First-principles data

BaCu2Ge [Pmmn] was studied in PBEsol, where its resistivity at 300 K equals 33.6 μΩ cm.
Within r²SCAN with independent particles and HSE06's gap, at long wavelengths, silicon monoselenide [Cmc2_1, orthorhombic] is found to have a long-wave birefringence by independent particles of 0.180 and a long-wave refractive index by independent particles of 2.78.
Within r2SCAN, Cd3MnTe4 [Pmm2, orthorhombic] (remark: without scattering by spins) is found to have a lattice thermal conductivity along a at 300 K by the Boltzmann equation in r2SCAN of 5.14 W/(m K), a lattice thermal conductivity along b at 300 K by the Boltzmann equation in r2SCAN of 4.56 W/(m K), a lattice thermal conductivity along c at 300 K by the Boltzmann equation in r2SCAN of 4.68 W/(m K), a mean lattice thermal conductivity with one isotope of each element at 300 K by the Boltzmann equation in r2SCAN of 4.85 W/(m K) and a lattice thermal conductivity in its best direction at 300 K by the Boltzmann equation in r2SCAN of 5.14 W/(m K).
Pd3Sn2Sb [Cmcm, orthorhombic] was studied in r2SCAN, where its magnetic moment equals 0.00 μB/atom.
Sc3Pd7Si4 [C2/m, monoclinic] was studied in r2SCAN, where its formation energy equals -0.90 eV/atom.
Within r2SCAN, LaPt6B2 [P6/mmm, hexagonal] is found to have a volume of 16.9 Å³/atom.
YAlC [Cmcm, orthorhombic] was studied in optB86b-vdW, where its density equals 4.00 g/cm³, its energy above competing phases equals 191 meV/atom and its states at Fermi level equals 0.23 per eV per atom.
Li2Ga7 [R3m, rhombohedral] (temperature: 300) was studied in HSE06 (remark: k-mesh untested), where its lattice thermal conductivity in its best direction at 300 K by the Boltzmann equation in HSE06 equals 1.42 W/(m K), its mean lattice thermal conductivity with one isotope of each element at 300 K by the Boltzmann equation in HSE06 equals 1.41 W/(m K), its lattice thermal conductivity along a at 300 K by the Boltzmann equation in HSE06 equals 1.40 W/(m K), its lattice thermal conductivity along b at 300 K by the Boltzmann equation in HSE06 equals 1.40 W/(m K) and its lattice thermal conductivity along c at 300 K by the Boltzmann equation in HSE06 equals 1.42 W/(m K).
ordered Sc2Se0.5S2.5 [C2/m, monoclinic] was studied in r2SCAN, where its density equals 3.14 g/cm³, its energy above competing phases equals 95 meV/atom and its cohesive energy equals 5.41 eV/atom.
Within Meep, on r²SCAN, thiospinel CuTi2S4 [Fd-3m] is found to have a wire-grid extinction ratio at 248 nm of 30.7 dB and a wire-grid transmittance at 248 nm of 44 %.
Within r²SCAN+rVV10, T2-MgAl2C2 [P-3m1, trigonal] is found to have a density of 2.99 g/cm³, an energy above competing phases of -40 meV/atom and a cohesive energy of 5.14 eV/atom.
CsEr2Cu3Se5 [Cmcm, orthorhombic] was studied in r2SCAN, where its formation energy equals -1.31 eV/atom.
Sr2Zn5Al5 [Pmmm, orthorhombic] was studied in r2SCAN, where its volume equals 19.3 Å³/atom.
Within r2SCAN, Y3ScO [Pm-3m, cubic] is found to have a shear modulus of 38 GPa and a Young's modulus of 95 GPa.
Hf4Fe2In5 [P2/m, monoclinic] was studied in r2SCAN, where its volume equals 20.1 Å³/atom.
lacunar spinel GaTa4Se8 (element: Se) was studied in r²SCAN, with a core hole, where its mean Se 3d5/2 binding energy with a core hole equals 54.37 eV and its range of the Se 3d5/2 binding energies over the sites equals 0.31 eV.
Within r2SCAN, the (0001) surface of Pr2Ni7 [R-3m] is found to have a work function of 2.84 eV.
β-La2WO6 [P212121] was studied in HSE06, where its calculated band gap equals 4.77 eV.
Within PBEsol, SrZn2O3 [Cmc2_1, orthorhombic] is found to have a magnetic moment of 0.00 μB/atom.
Hf2ZrN2 [R-3m, rhombohedral] was studied in r2SCAN, where its formation energy equals -1.61 eV/atom.
Within r²SCAN+rVV10, the (001) surface of MgHgGe2P4 [I-4] (remark: may be polar) is found to have a surface energy of 0.93 J/m2.
Within r2SCAN, CaV2O6 [Pbcn] is found to have a volume of 11.3 Å³/atom.
In experiments on InGaO3 (β-Ga2O3 type, C2/m), the band gap is 3.3 eV (approximate). hexagonal InGaO3 [P6_3/mmc, hexagonal] was studied in HSE06, where its calculated least direct gap equals 3.51 eV.
CoGeS [P2_1/c, monoclinic] was studied in r2SCAN, where its formation energy equals -0.36 eV/atom.
HT-clinoenstatite magnesium metasilicate was studied in a fit to the RPA's screening (on r²SCAN's bands), where its inverse range of the screening equals 1.43 Å⁻¹.
The (110) surface of ZrSb [P213] was studied in r2SCAN, where its work function equals 4.49 eV.
La5As4Br [I4/m, tetragonal] was studied in r²SCAN+rVV10, where its bulk modulus equals 68 GPa.
Within r²SCAN+rVV10, lanthanum oxyorthosilicate [C2/c, monoclinic] is found to have a density of 5.29 g/cm³, an energy above competing phases of 30 meV/atom and a cohesive energy of 7.06 eV/atom.
RaGa4O7 [Pnma, orthorhombic] was studied in r2SCAN, where its density equals 5.93 g/cm³, its energy above competing phases equals 12 meV/atom and its cohesive energy equals 5.00 eV/atom.
Within r2SCAN, Hf2TaMn3 [P-3m1, trigonal] is found to have a magnetic moment of 0.23 μB/atom.
Cr2Ru [Fd-3m] was studied in PBEsol, where its magnetic moment equals 0.00 μB/atom.
Pd3Ag4 [Immm, orthorhombic] was studied in r2SCAN, where its density equals 11.02 g/cm³, its energy above competing phases equals 6 meV/atom, its cohesive energy equals 3.47 eV/atom and its states at Fermi level equals 0.36 per eV per atom.